Simulation summary

When CrPb₂O₄ in I4/mmm, no. 139 is calculated with GGA-PBEsol, the volume is 13.1 Å³ per atom. We ran MACE-MPA-0 (machine-learned potential) on Pd5Sn in R32 and found that its volume is 16.2 Å³ per atom. When Hg2SeTe in R3m (+1.5% biaxial strain in the (11-20) plane) is calculated with GGA-PBEsol, the energy relative to the unstrained cell is 2.972 meV/atom and the mean in-plane stress, positive in tension is 1.032 GPa. We ran r²SCAN on Bi₂Si₂O₇ in C2/m, no. 12 (at 3 GPa) and found that its lattice constant a is 7.076 Å, its lattice constant b is 9.000 Å, its lattice constant c is 4.700 Å, its density is 6.590 g/cm³, its mean distance to the nearest neighbour is 1.744 Å and its shortest distance from O to its first shell of neighbours is 1.618 Å. We ran HSE06 on TiTa₂Si₂C₅ in P3m1, no. 156 ((11-20) biaxial strain, ε = -1.5%) and found that its calculated band gap is 0.00 eV. When RuNi2Cu in P-6m2 (+1% biaxial strain in the (11-20) plane, other dimensions held) is calculated with r2SCAN+rVV10, the density of states within about 0.2 eV of the Fermi level is 0.997 states/eV per atom, the mean Fermi velocity is 3.434 10⁵ m/s, the energy relative to the unstrained cell is 3.830 meV/atom and the mean in-plane stress, positive in tension is 5.085 GPa. We ran r²SCAN on CuIn4Sb4S in R3m (on the lattice of CdIn4Sb4S) (remark: without LO-TO splitting) and found that its top optical phonon is 290 cm⁻¹. We ran PET-OMAD-S (machine-learned potential) on NbLaBa₂O₆ in I4/m, no. 87 (-0.8% uniaxial strain parallel to [100]) and found that its energy relative to the unstrained cell is 0.274 meV/atom and its uniaxial stress, positive in tension is -0.678 GPa.